Ir₂Ti in Cmmm, (010)-oriented surface, 5.9 Å film
functional: r²SCAN
work function: 5.12 eV

In4AlP2Sb3 in P1, neutral P vacancy (next to 4 In), 30-atom cell
functional: GGA-PBEsol
calculated E_gap (HOMO-LUMO): 0.000 eV

HgSn₃Pb₂S₆ in P1, neutral vacant tin site (site 1 of 3), 36-atom cell, from the pure elements
functional: r²SCAN
remark: doubtful: it includes the strain energy of another functional's geometry
formation enthalpy: 0.00 eV

AlAg in Pmmn, (001)-oriented surface, 14.2 Å film
functional: PET-OMat-S (machine-learned potential)
E_surf: 1.12 J/m^2

AlCu₂Ba in Pmmn, (010)-oriented surface, 10.4 Å film
functional: vdW-DF2
E_surf: 0.80 J/m^2

CoIrW₂ in P4/mmm, neutral cobalt antisite on the iridium site, 32-atom cell, from the pure elements
functional: r²SCAN
formation enthalpy: 1.12 eV

CrCoNiPt in Pmmm
functional: GGA-PBEsol
remark: doubtful
total magnetic moment per atom: 0.29 μB/atom

CuYbSb in Cmc2₁, arsenic at the antimony position, 1 in 8
functional: r²SCAN
remark: doubtful: the cells may differ in a second way, such as a distortion that only some of them made, so their differences needn't come from the stated change
D(E) averaged from about 0.4 eV below to about 0.4 eV above E_F: 0.059 states/eV per atom

MnSc₃Mg₂S₈ in R-3m, sodium at the magnesium position, 1 in 4
functional: GGA-PBEsol
D(E) averaged from about 0.4 eV below to about 0.4 eV above E_F: 0.122 states/eV per atom
spin polarization near E_F: 62.69 %
cell spin magnetic moment: 7 μB
max. atomic spin moment m_s: 3.521 μB

LiMgCu12Al2 in Imm2
functional: r²SCAN
ΔH_f: -0.13 eV atom⁻¹

AgPdS₄ in P2/c, (010)-oriented surface, 11.6 Å film
functional: vdW-DF-cx
D(E) averaged from about 0.2 eV below to about 0.2 eV above E_F: 0.584 states/eV per atom

Sc9Ga3O2 in P-3m1, neutral Ga vacancy (site 2 of 2), 28-atom cell, from the pure elements
functional: GGA-PBEsol
remark: doubtful: the cell, or its vacuum, may be too small for this result
formation enthalpy: 3.25 eV

Rh₄SrSi₃ in P4/mmm, neutral vacant rhodium site, 32-atom cell
functional: r²SCAN
average nearest-neighbor outward relaxation at the defect site: 0.035 Å
maximum change in position of a host atom: 0.152 Å

Ge₂Te₃ in R-3m, sheet, 1 layer
functional: TM
D(E) averaged from about 0.2 eV below to about 0.2 eV above E_F: 0.586 states/eV per atom

α-cristobalite SiO2 in P41212
functional: HSE06
lattice constant a: 5.068 Å
lattice parameter c: 7.084 Å
theoretical density: 2.194 g/cm³
mean distance to the closest neighbouring atom: 1.609 Å
min. internuclear distance: 1.609 Å
observed: a = 4.969, c = 6.925 Å (α-cristobalite), density 2.26 g/cm³ (cristobalite, X-ray density, phase in fly ash sintered at 1200 C, X-ray diffraction)

Al₂VTi in I4/mmm, (100)-oriented surface, 5.8 Å film
functional: r²SCAN+SOC
remark: doubtful: the cells may be in different spin or electronic states, so their differences needn't come from the stated change
work function: 4.21 eV